CoAsTe (P2$_1$3) by MACE-MPA-0 (machine-learned potential) → isotropic shear modulus μ (Hill approximation) 71.67 GPa, VRH-averaged elastic modulus E 176.7 GPa, C$_{11}$ 219.7 GPa, C$_{12}$ 55.40 GPa, C$_{44}$ 65.42 GPa, ν$_{VRH}$ 0.233
Hg2Zn6S5Se3 (R3m), Cl substituting for Se (site 1 of 3), 1 in 9 by DFT-r2SCAN → lattice constant a 3.949 Å, c 79.48 Å, avg. dopant–NN distance (4 neighbors) 2.610 Å, ΔV$_{atom}$/V$_{atom}$ 0.622 %
BaNbAs (P4/nmm), $\mathrm{v_{As}}^{0}$, 48 atoms/cell by DFT-r2SCAN → electronic density of states near the Fermi level (within about 0.4 eV) 0.476 states/eV per atom
Na$_4$MoN$_2$O$_2$ (P$\bar{1}$) by DFT-HSE06 → volume per atom 15.0 Å^3/atom
Y$_2$CuZnAs$_2$O$_2$ (P$\bar{4}$m2), $\mathrm{v_{As}}^{0}$, 32 atoms/cell by r²SCAN-L → electronic density of states near the Fermi level (within about 0.4 eV) 0.218 states/eV per atom
Hf4ZnAlN2 (P-6m2) by MS0 (remark: doubtful: it includes the strain energy of another functional's geometry) → enthalpy of formation -1.06 eV/atom
TiMoGe$_4$ (Pmn2$_1$) by PET-OMAD-S (machine-learned potential) → volume per atom 15.8 Å^3/atom
Ba2CaTeO6 (Fm-3m), (110) surface, 8.9 Å film by HISS+SOC → ionisation energy 6.98 eV